Calculated properties

Crystal  Symmetry  Method  E$_f$ [eV/atom]
SrZnSi  I41md  PET-MAD-S 1.6 (machine-learned potential)  -0.47